Calculated properties

Formula	System	Functional	Remark	Result
the aqueous reaction HOOCCOOH + Zn(OH)(OIn(OH)2(H2O))(H2O)2 → Zn(OH)(OC(O)(C(O)(OH)))(H2O)2 + In(OH)3(H2O)	undissociated molecules at 1 mol/L in pure water, no explicit solvent	LC-ωPBE-D3(BJ)/SMD//B3LYP-D4	checked against only a few measurements	Gibbs energy of reaction at 25 °C -13.8 kJ/mol
HCl + Al(OH)2(NHAl(OH)2(H2O))(H2O) → Al(OH)2(NH2)(H2O) + AlCl(OH)2(H2O) in aqueous solution	pure water as a continuum only, non-dissociated solutes at 1 mol/L	ωB97M-V/C-PCM//B3LYP-D4	checked against only a few measurements	Gibbs energy of reaction at 25 °C -64.3 kJ/mol
the aqueous reaction NH2OH + Ge(OH)3(OGe(OH)3) → Ge(OH)3(ONH2) + Ge(OH)4	undissociated molecules at 1 mol/L in pure water, no explicit solvent	LC-ωPBE-D3(BJ)/SMD//B3LYP-D4	checked against only a few measurements	Gibbs energy of reaction at 25 °C 8.6 kJ/mol
process CH3C(O)OOH + Si2H6 → CH3COOH + SiH2(OH)(SiH3) in the aqueous phase	pure water as a continuum only, non-dissociated solutes at 1 mol/L	DLPNO-CCSD(T)/CBS//B3LYP-D4 plus ωB97M-V/SMD solvation	checked against only a few measurements	Gibbs energy of reaction at 25 °C -418.4 kJ/mol
the aqueous reaction H2O2 + Sn(OH)3(OGa(OH)2(H2O)) → Sn(OH)3(OOH) + Ga(OH)3(H2O)	undissociated molecules at 1 mol/L in pure water, no explicit solvent	ωB97M-V/SMD//B3LYP-D4	checked against only a few measurements	Gibbs energy of reaction at 25 °C 18.3 kJ/mol; electronic energy of reaction 40.0 kJ/mol
process H2O2 + GeF(GeH3)3 → H2O + GeF(GeH3)2(OGeH3) in the aqueous phase	pure water as a continuum only, non-dissociated solutes at 1 mol/L	PBE0-D3(BJ)/SMD//B3LYP-D4	checked against only a few measurements	Gibbs energy of reaction at 25 °C -349.1 kJ/mol
aqueous reaction Si(OH)2(OSiH3)(CH=CH2) + H3PO4 → Si(OH)2(CH=CH2)(OP(O)(OH)2) + SiH3(OH)	pure water as a continuum only, non-dissociated solutes at 1 mol/L	ωB97M-V/SMD//B3LYP-D4	checked against only a few measurements	Gibbs energy of reaction at 25 °C 9.6 kJ/mol; electronic energy of reaction 2.8 kJ/mol
aqueous reaction H13FSi9 (SMILES F[Si]12[SiH2][SiH]3[SiH2][SiH]([SiH2][SiH]1[SiH2]3)[SiH2]2) + H2O → H15FOSi9 (SMILES O[Si]1(F)[SiH2][SiH]2[SiH2][SiH]([SiH3])[SiH2][SiH]1[SiH2]2)	pure water as a continuum only, non-dissociated solutes at 1 mol/L	LC-ωPBE-D3(BJ)/SMD//B3LYP-D4	checked against only a few measurements	Gibbs energy of reaction at 25 °C -62.4 kJ/mol
aqueous reaction HF + H14Si9 (SMILES [SiH2]1[SiH]2[SiH2][SiH]3[SiH2][SiH]1[SiH2][SiH]3[SiH2]2) → H13FSi9 (SMILES F[Si]12[SiH2][SiH]3[SiH2][SiH]([SiH2][SiH]1[SiH2]3)[SiH2]2) + H2	pure water as a continuum only, non-dissociated solutes at 1 mol/L	DLPNO-CCSD(T)/CBS//B3LYP-D4 plus ωB97M-V/SMD solvation	checked against only a few measurements; the continuum hydrates HF too weakly	Gibbs energy of reaction at 25 °C -63.7 kJ/mol
process H2O2 + Si(OH)3(SiH3) → H2O + Si(OH)3(OSiH3) in the aqueous phase	pure water as a continuum only, non-dissociated solutes at 1 mol/L	PBE0-D3(BJ)/SMD//B3LYP-D4	checked against only a few measurements	Gibbs energy of reaction at 25 °C -521.1 kJ/mol
Nb(O)(OH)2(ONb(O)(OH)2) → P(O)(OH)2(ONb(O)(OH)2) step in water (consuming H3PO4 and releasing Nb(O)(OH)3)	pure water as a continuum only, non-dissociated solutes at 1 mol/L	PBE0-D3(BJ)/SMD//B3LYP-D4	checked against only a few measurements	Gibbs energy of reaction at 25 °C 1.8 kJ/mol
process H2O + GaCl2(AsH2)(H2O) → AsH3 + GaCl2(OH)(H2O) in the aqueous phase	pure water as a continuum only, non-dissociated solutes at 1 mol/L	LC-ωPBE-D3(BJ)/SMD//B3LYP-D4	checked against only a few measurements	Gibbs energy of reaction at 25 °C 1.4 kJ/mol